DFT results

| crystal | space group | case | functional | remark | result |
|---|---|---|---|---|---|
| MnCu4ZnAl2 | P4/mmm, tetragonal | - | PBEsol+DMFT | - | highest long-lived on-site d-electron moment in the paramagnetic (PM) phase 3.090 Bohr magnetons; maximum instantaneous local moment of a d shell 3.317 Bohr magnetons |
| MnAu2Ga | Fm-3m | - | PBEsol+DMFT | - | highest long-lived on-site d-electron moment in the paramagnetic (PM) phase 3.791 Bohr magnetons; maximum instantaneous local moment of a d shell 3.885 Bohr magnetons |
| Mn7InN2 | P4/mmm, tetragonal | neutral N monovacancy, 40-atom cell | PBEsol+DMFT | - | highest long-lived on-site d-electron moment in the paramagnetic (PM) phase 3.856 Bohr magnetons; maximum instantaneous local moment of a d shell 3.953 Bohr magnetons |
| TiAlIr2Co4 | Pmm2, orthorhombic | - | PBEsol+DMFT | - | highest long-lived on-site d-electron moment in the paramagnetic (PM) phase 0.777 Bohr magnetons; maximum instantaneous local moment of a d shell 1.579 Bohr magnetons; quasi-particle mass in units of the bare band mass 1.745 |
| MnFe5Ni6 | P4/mmm, tetragonal | - | PBEsol+DMFT | - | highest long-lived on-site d-electron moment in the paramagnetic (PM) phase 2.384 Bohr magnetons; maximum instantaneous local moment of a d shell 2.904 Bohr magnetons |
| BaFeCoP2(100) surface | I-4m2, tetragonal | 3.7 Å film | PBEsol+DMFT | - | highest long-lived on-site d-electron moment in the paramagnetic (PM) phase 1.702 Bohr magnetons; maximum instantaneous local moment of a d shell 2.194 Bohr magnetons |
| Y2CuO4 | Cmce, orthorhombic | - | PBEsol+DMFT | - | highest long-lived on-site d-electron moment in the paramagnetic (PM) phase 0.745 Bohr magnetons; maximum instantaneous local moment of a d shell 0.907 Bohr magnetons |
| HfFeGe | P4/nmm, tetragonal | neutral Fe-on-Ge antisite, 24-atom cell | PBEsol+DMFT | - | highest long-lived on-site d-electron moment in the paramagnetic (PM) phase 0.924 Bohr magnetons; maximum instantaneous local moment of a d shell 2.002 Bohr magnetons |
| Cs2NiCl5 | I4mm, tetragonal | - | PBEsol+DMFT | - | highest long-lived on-site d-electron moment in the paramagnetic (PM) phase 1.036 Bohr magnetons; maximum instantaneous local moment of a d shell 1.386 Bohr magnetons |
| orthorhombic yttrium nickelate perovskite(100) surface | - | 8.2 Å film | PBEsol+DMFT | - | highest long-lived on-site d-electron moment in the paramagnetic (PM) phase 0.941 Bohr magnetons; maximum instantaneous local moment of a d shell 1.373 Bohr magnetons |
| Cu2CoBr4 | I-42m, tetragonal | - | PBEsol+DMFT | - | highest long-lived on-site d-electron moment in the paramagnetic (PM) phase 2.903 Bohr magnetons; maximum instantaneous local moment of a d shell 2.923 Bohr magnetons |
| Cu4O3 | I41/amd, tetragonal | substitutional S on the Cu site (2-fold site), 1 in 16 | PBEsol+DMFT | - | highest long-lived on-site d-electron moment in the paramagnetic (PM) phase 0.839 Bohr magnetons; maximum instantaneous local moment of a d shell 0.943 Bohr magnetons |
| Hf2TiGa2 | P4/mbm | (100) surface, 10.4 Å film | PBEsol+DMFT | - | highest long-lived on-site d-electron moment in the paramagnetic (PM) phase 0.784 Bohr magnetons; maximum instantaneous local moment of a d shell 1.767 Bohr magnetons; quasi-particle mass in units of the bare band mass 1.360 |
| NiAlPb | F-43m, cubic | - | PBEsol+DMFT | - | highest long-lived on-site d-electron moment in the paramagnetic (PM) phase 0.000 Bohr magnetons; maximum instantaneous local moment of a d shell 0.941 Bohr magnetons; quasi-particle mass in units of the bare band mass 1.083 |
| Cr2ZrS4 | - | thin (001)-oriented layer, about 11 Å thick (on the ordered crystal's own axes), with Se for the outermost S | PBEsol+DMFT | - | highest long-lived on-site d-electron moment in the paramagnetic (PM) phase 2.592 Bohr magnetons; maximum instantaneous local moment of a d shell 3.033 Bohr magnetons |
| ScPdGe | P31m | Si substituting for Ge (next to 6 Pd and 3 Sc), 1 in 9 | PBEsol+DMFT | - | highest long-lived on-site d-electron moment in the paramagnetic (PM) phase 0.027 Bohr magnetons; maximum instantaneous local moment of a d shell 0.770 Bohr magnetons |
| MnFe3Ni(11-20) surface | R3m, rhombohedral | 4.8 Å film | PBEsol+DMFT | - | highest long-lived on-site d-electron moment in the paramagnetic (PM) phase 3.464 Bohr magnetons; maximum instantaneous local moment of a d shell 3.639 Bohr magnetons |
| LaCoSb2 | P4/nmm | (101) surface, 11.9 Å film | PBEsol+DMFT | - | highest long-lived on-site d-electron moment in the paramagnetic (PM) phase 0.703 Bohr magnetons; maximum instantaneous local moment of a d shell 1.495 Bohr magnetons; quasi-particle mass in units of the bare band mass 1.917 |
| HfFeRhIn | F-43m | neutral Rh vacancy, 32-atom cell | PBEsol+DMFT | - | highest long-lived on-site d-electron moment in the paramagnetic (PM) phase 0.872 Bohr magnetons; maximum instantaneous local moment of a d shell 1.903 Bohr magnetons |
| Pt2Ni(001) surface | I4/mmm, tetragonal | 11.0 Å film | PBEsol+DMFT | - | highest long-lived on-site d-electron moment in the paramagnetic (PM) phase 0.398 Bohr magnetons; maximum instantaneous local moment of a d shell 1.081 Bohr magnetons; quasi-particle mass in units of the bare band mass 1.437 |
| RbFeGaF6 | P312, trigonal | neutral Rb self-interstitial, 27-atom cell | PBEsol+DMFT | - | highest long-lived on-site d-electron moment in the paramagnetic (PM) phase 3.938 Bohr magnetons; maximum instantaneous local moment of a d shell 3.946 Bohr magnetons |
| La2CrAl3 | P63/mmc, hexagonal | - | PBEsol+DMFT | - | highest long-lived on-site d-electron moment in the paramagnetic (PM) phase 4.031 Bohr magnetons; maximum instantaneous local moment of a d shell 4.172 Bohr magnetons |
| zirconium(IV) molybdate | P-3m1, trigonal | substitutional Cu on the Mo site, 25% Cu | PBEsol+DMFT | - | highest long-lived on-site d-electron moment in the paramagnetic (PM) phase 0.036 Bohr magnetons; maximum instantaneous local moment of a d shell 0.662 Bohr magnetons |
| Co4NiCu3 | R-3m, rhombohedral | neutral Ni monovacancy, 32-atom cell | PBEsol+DMFT | - | highest long-lived on-site d-electron moment in the paramagnetic (PM) phase 1.068 Bohr magnetons; maximum instantaneous local moment of a d shell 1.673 Bohr magnetons |
| AlB2-type chromium diboride | - | substitutional Re on the Cr site, 1 in 8 | PBEsol+DMFT | - | highest long-lived on-site d-electron moment in the paramagnetic (PM) phase 1.393 Bohr magnetons; maximum instantaneous local moment of a d shell 2.263 Bohr magnetons |
| CaFeO2Cl(100) surface | C2/m, monoclinic | 4.7 Å film | PBEsol+DMFT | not the ground state | highest long-lived on-site d-electron moment in the paramagnetic (PM) phase 4.652 Bohr magnetons; maximum instantaneous local moment of a d shell 4.684 Bohr magnetons |
| Cr4SnSe8 | R-3m | - | PBEsol+DMFT | - | highest long-lived on-site d-electron moment in the paramagnetic (PM) phase 3.163 Bohr magnetons; maximum instantaneous local moment of a d shell 3.409 Bohr magnetons |
| ZrMn6AlSn5 | P-6m2, hexagonal | substitutional Pb on the Sn site (site 3 of 4), 1 in 15 | PBEsol+DMFT | - | highest long-lived on-site d-electron moment in the paramagnetic (PM) phase 2.287 Bohr magnetons; maximum instantaneous local moment of a d shell 2.835 Bohr magnetons |
| epsilon-titanium(II) oxide | - | substitutional Ge on the Ti site (6-fold site), 1 in 18 | PBEsol+DMFT | - | highest long-lived on-site d-electron moment in the paramagnetic (PM) phase 0.079 Bohr magnetons; maximum instantaneous local moment of a d shell 1.468 Bohr magnetons |
| V5S8 | C2/m | - | PBEsol+DMFT | - | highest long-lived on-site d-electron moment in the paramagnetic (PM) phase 2.121 Bohr magnetons; maximum instantaneous local moment of a d shell 2.498 Bohr magnetons |
| Sr2AlNbO6 | Fm-3m | P substituting for Al, 1 in 4 | PBEsol+DMFT | - | highest long-lived on-site d-electron moment in the paramagnetic (PM) phase 0.478 Bohr magnetons; maximum instantaneous local moment of a d shell 1.470 Bohr magnetons |
| Sr2Cu2CoO2Se2 | I4/mmm | (100) surface, 5.8 Å film | PBEsol+DMFT | - | highest long-lived on-site d-electron moment in the paramagnetic (PM) phase 2.731 Bohr magnetons; maximum instantaneous local moment of a d shell 2.781 Bohr magnetons |